First-principles data

DFT-HSE06 run on cubic diamond (carbon), substitutional Ga (GaC), charge +1, spin 1, about C3v symmetry, nucleus: C with 4 C at 1.53 to 1.54 Å, 2.35 Å from the atom with the most spin, mean of 6 alike (remark: probably depends on the cell's size) finished: ¹³C hyperfine tensor eigenvalue with the smallest absolute value = 3.78 MHz, middle principal component of the carbon-13 HFC tensor (ordered by magnitude) = 4.12 MHz, largest-magnitude principal value of the ¹³C hyperfine tensor = 11.9 MHz, core polarisation term of the ¹³C isotropic HFCC = -2.83 MHz
DFT-HSE06 run on monoclinic zirconia [P2_1/c, no. 14], C–Hf defect pair (CO–HfZr), charge -1, spin 1/2, on the O site with 4 Zr at a mean 2.21 Å, about C1 symmetry, nucleus: C with 3 Zr at 2.17 to 2.27 Å and 1 Hf at 2.23 Å, part of the defect and with the most spin (remark: this charge is never the stable one) finished: ¹³C hyperfine tensor eigenvalue with the smallest absolute value = -34.7 MHz, middle principal component of the carbon-13 HFC tensor (ordered by magnitude) = -36.3 MHz, largest-magnitude principal value of the ¹³C hyperfine tensor = 139 MHz, core polarisation term of the ¹³C isotropic HFCC = -68.1 MHz
DFT-HSE06 run on 4H-silicon carbide, Al substitutional on Si neighboring a vanadium substitutional on Si, 4H polytype, charge -1, spin 1/2, on the hexagonal site of Si and the quasi-cubic site of Si, about Cs symmetry, nucleus: C with 3 Si at 1.87 Å and 1 V at 1.97 Å, 1.97 Å from the atom with the most spin, mean of 2 alike finished: ¹³C hyperfine tensor eigenvalue with the smallest absolute value = -15.9 MHz, middle principal component of the carbon-13 HFC tensor (ordered by magnitude) = -18.1 MHz, largest-magnitude principal value of the ¹³C hyperfine tensor = -19.4 MHz, core polarisation term of the ¹³C isotropic HFCC = 3.32 MHz
DFT-HSE06 run on 2H-aluminum nitride, C–Sc defect pair (CN–ScAl), charge 0, spin 1/2, about C3v symmetry, nucleus: C with 3 Al at 1.94 to 1.95 Å and 1 Sc at 2.12 Å, part of the defect and with the most spin finished: ¹³C hyperfine tensor eigenvalue with the smallest absolute value = -23.9 MHz, middle principal component of the carbon-13 HFC tensor (ordered by magnitude) = -23.9 MHz, largest-magnitude principal value of the ¹³C hyperfine tensor = 160 MHz, core polarisation term of the ¹³C isotropic HFCC = -68.8 MHz